Calculated properties

At the r²SCAN with HSE06 band edges level, O on N's site in Mg4TiN4 [P-1] (site 2i at 0.34 0.32 0.53, in the growth that favours it most) (remark: further charges may be stable) shows a formation energy with Fermi level at valence band top (charge 0) of 0.95 eV. According to r²SCAN with HSE06 band edges, a Gd atom occupying an In lattice site in In6TeO12 [R-3] (in the growth that favours it most) has a formation energy with Fermi level at valence band top (charge +1) of -0.12 eV and a formation energy with Fermi level at valence band top (charge 0) of 0.54 eV. At the r²SCAN with HSE06 band edges level, Ru in an interstitial position in ferroelectric orthorhombic ZrO2 (in the growth that favours it most) (remark: further charges may be stable) shows a formation energy with Fermi level at valence band top (charge +2) of -1.43 eV. At the r²SCAN with HSE06 band edges level, Al on Ti's site in Ca2TiO4 [Pnma] (in the growth that favours it most) (remark: further charges may be stable) shows a formation energy with Fermi level at valence band top (charge 0) of 1.18 eV. According to r²SCAN with HSE06 band edges, Ge on B's site in Li3BO3 [P21/c] (in the growth that favours it most) (remark: further charges may be stable) has a formation energy with Fermi level at valence band top (charge +1) of -1.47 eV. At the r²SCAN+rVV10 with HSE06 band edges level, a Ba atom occupying a Cs lattice site in CsAgO [I4/mmm] (in the growth that favours it most) (remark: further charges may be stable) shows a formation energy with Fermi level at valence band top (charge +1) of -0.68 eV. According to r²SCAN with HSE06 band edges, a W atom occupying a Bi lattice site in SrBi2O6 [P-31m] (in equilibrium with the phases into which the crystal would decompose) has a formation energy with Fermi level at valence band top (charge +1) of -1.03 eV. At the r²SCAN with HSE06 band edges level, a Li atom occupying a Hg lattice site in Na2HgO2 [I4/mmm] (in the growth that favours it most) (remark: further charges may be stable) shows a formation energy with Fermi level at valence band top (charge 0) of 1.21 eV. According to r²SCAN with HSE06 band edges, a Fe atom occupying a Hf lattice site in Bi6HfO8(PO4)2 [C2] (in the growth that favours it most) (remark: further charges may be stable) has a formation energy with Fermi level at valence band top (charge 0) of 0.38 eV, a formation energy with Fermi level at valence band top (charge -1) of 1.84 eV and a formation energy with Fermi level at valence band top (charge -2) of 5.21 eV. According to r²SCAN with HSE06 band edges, a Mn atom occupying an Al lattice site in AgAlO2 [Pna2_1] (in equilibrium with the phases into which the crystal would decompose) (remark: further charges may be stable) has a formation energy with Fermi level at valence band top (charge +2) of -0.32 eV and a formation energy with Fermi level at valence band top (charge +1) of 0.42 eV. According to r²SCAN with HSE06 band edges, a Li atom occupying a Cd lattice site in K2CdO2 [Pbcn] (in the growth that favours it most) has a formation energy with Fermi level at valence band top (charge 0) of 0.83 eV. According to r²SCAN with HSE06 band edges, a La atom occupying a Ba lattice site in NiAs-type BaO (in the growth that favours it most) (remark: further charges may be stable) has a formation energy with Fermi level at valence band top (charge +2) of -2.81 eV, a formation energy with Fermi level at valence band top (charge +1) of -3.05 eV and a formation energy with Fermi level at valence band top (charge 0) of 0.74 eV.